- gas-phase dissociation SbMe2(NHMe) → SbMe(NHMe) + CH3: ωB97M-V//ωB97X-D3(BJ) (remark: not checked against measurements) D_0 2.45 eV
- beta-Ga2O3 (C2/m), F on O's site, charge +1, at a 3-fold site of O, Cs symmetry, atom: the defect's F, with 3 Ga as neighbours: r²SCAN on-site force constant along the stiffest axis (all other atoms fixed) 11.8 eV/Å², on-site IFC (intermediate axis, other atoms fixed) 4.57 eV/Å², self-force constant along the softest principal axis with the rest of the lattice frozen 4.00 eV/Å²
- a-Si3N4 surface bearing 4.3 NH2 groups and 4.3 NH groups per nm², reaction [C11H19O2]* + HfCl4 → Cl* + [C11H19O2]HfCl3 at a full inhibitor layer of 2,2,6,6-tetramethyl-3,5-heptanedione (enol) (bound by Hthd + NH2* → C11H19O2* + NH3; 1.7 per nm²), 1.16 nm² slab cell, gas phase at 10 Pa: transition-state theory on r2SCAN+rVV10 (remark: not checked against measurements; from a constrained structure, not a true saddle; its edge-sharing tetrahedra may be unusually reactive; one patch of a glass that a learned potential made; the slab has a lower form; with estimated vibrations) log10(A / s⁻¹) for the reaction from the adsorbed state at 250 °C 10.8, base-10 logarithm of the unimolecular rate constant from the adsorbed state in s⁻¹ at 250 °C -18.3
- amorphous Ta2O5 with 4.7 OH per nm², reaction O-H* + HfCl4 → O-HfCl3* + HCl at a full inhibitor layer of acetylacetone (enol) (bound by Hacac + OH* → C5H7O2* + H2O; 3.1 per nm²), less one molecule per cell,, 1.27 nm² cell, gas at 10 Pa: transition-state theory on HSE06-D3(BJ)//r2SCAN+rVV10 (remark: not checked against measurements; one patch of a glass that a learned potential made; the slab has a lower form; with estimated vibrations) −k_B d ln k_des/d(1/T) of the gaseous product at 250 °C 0.35 eV, log10 of the first-order rate constant for desorption of the gaseous product in s⁻¹ at 250 °C 12.1
- the aqueous cleavage of the Si-O bond of Si(OSiH3)2F-OSiH3 (a cluster model of SiO2) by two HF, 3 further explicit waters, etchant at 1 mol/L, its parts already together, associative path: ωB97M-V/SMD//B3LYP-D4 (remark: this method missed its lab check; the change with temperature is unreliable) activation free energy at 80 °C (largest rise from the reactants or any earlier minimum) 69.8 kJ mol⁻¹, common logarithm of the transition-state theory (TST) rate per bond per second with 1 molar pre-associated etchant at 80 °C 2.5
- monoclinic hafnium dioxide (P21/c), Si–H complex (Si_Hf–H_i), charge +1, C1 symmetry, local vibrational mode: the 6th highest of 6, a bend or wag of H across its bond to O: r²SCAN (remark: may lie within the host's longitudinal optical band) harmonic isotopic shift on replacing ¹⁶O with ¹⁸O at a site 0.99 Å from the defect's H -5.4 1/cm
- MgCu2-type Al2Sc: rev-vdW-DF2 closest Al–Al separation 2.672 Å, d_min(Al-Sc) 3.133 Å, closest Sc–Sc separation 3.273 Å
- gas-phase electron-impact dissociative ionization C5F10O + e⁻ → F⁺ + (CF3)2CFC(O)CF2 + 2e⁻, parent molecule: perfluoro(3-methyl-2-butanone): ωB97M-V//ωB97X-D3(BJ) thermochemical threshold at 0 K 22.19 eV
- anatase TiO2 supercell of 8 formula units with 1 Be and 1 W substituting for Ti, energetically preferred among sampled configurations, mechanically free, P1 structure: r2SCAN+rVV10 (remark: not checked against measurements) computed band-gap energy 2.57 eV
- HfO2:Ti (Pca2₁, Ti on 3.12% of cation sites), σ = 0, Hf31TiO64 SQS (one configuration), homogeneous P reversal through Pbcm, O anions traversing the metal planes: LDA (remark: the same calculation in r2SCAN+rVV10 missed its lab check; real films switch at far lower fields) E_c (intrinsic, max. path slope, forward) 17.8 MV/cm, backward intrinsic coercive field (maximum-slope estimate from the switching path) 17.8 MV/cm
- otherwise H-terminated Si(001)-(2×1), reaction GeCl4(g) → GeCl3* + Cl* (dissociative adsorption) at neighbouring atoms of two dimers in one row (bare Ge and bare Ge), surface supercell of 2.36 nm²: transition-state theory on rev-vdW-DF2//r2SCAN+rVV10 (remark: r2SCAN+rVV10 missed its lab check on barriers; a lower path may exist; its electronic state is in doubt) log10 k_ads→TS (k in s⁻¹) at 800 °C 12.2, log10 k_ads→TS (k in s⁻¹) at 1000 °C 12.2
- gas-phase dissociative ionization e⁻ + Ni(C2Me2)(CO)2 → Ni(CO)2 + MeC≡CMe⁺ + 2 e⁻, C2Me2: 2-butyne: r2SCAN-D4//ωB97X-D3(BJ) (remark: not checked against measurements) thermochemical threshold at 0 K 10.83 eV
- reaction cyclo[C(CH2CH3)(SiH)CHCHCHCH]* → cyclo[C(CH2CH3)(Si)CHCHCHCH]* + H* on Si-terminated NiSi2(111): RPBE//rev-vdW-DF2 forward activation barrier from the adsorbed reactant 0.79 eV
- an N dangling bond (backed by two Si) with Se in place of the N near the interface of SiO2 on Si3N4, 6.0 Å into the amorphous Si3N4 from interface 2: r²SCAN (remark: one site in one model; shallow levels aren't counted) stable defect charge at E_F − E_V = 0, with E_V that of a-Si3N4 1 e, stable charge state with the Fermi level at the conduction band minimum of a-Si3N4 0.00 e
- oxygen atom at a regular site near the amorphous Al2O3/amorphous InGaZnO4 interface, 0.2 Å into the amorphous InGaZnO4 from interface 1, total charge +1, reaction: O-H → H on another O, sought towards the channel's middle: HSE06 (remark: one path at one site in one model; not checked against measurements) activation energy of the forward reaction 0.11 eV, energy of the transition state relative to the final state 0.34 eV, ΔE = E_final − E_initial -0.22 eV
- gaseous Sn(vinyl)3⁻, singlet, anion of: trivinyltin: ωB97X-D3(BJ) Hirshfeld charge q(Sn) 0.03 e, Hirshfeld charge on each vinyl ligand -0.35 e